DFT results

1. B1 rubidium fluoride: DFT-LDA computed band gap 5.71 eV; vs experiment: band gap 10.0 eV (approximate value)